r²SCAN predicts that Ba substituting for Rb in RbNa2Au3Bi2 (R-3m) (1 in 4) (remark: doubtful: the k-mesh, or the interpolation on it, may be too coarse) has a mean distance between the dopant and its 18 nearest neighbours of 3.969 Å and a relative change in volume per atom of -3.255 %.